{"formula": "wurtzite ZnO", "sg": "P6₃mc, no. 186", "case": "O vacancy, charge +2", "xc": "PBEsol (partly with r2SCAN force constants) + T-matrix", "remark": "not checked against measurements; the defect's scattering is probably a little low; a charged defect's resonance can depend on the cell's size; a lower structure may have been missed; this charge state may not be the stable one", "lowest-lying phonon scattering resonance frequency, phase-shift derived, sharp or broad [THz]": 2.2}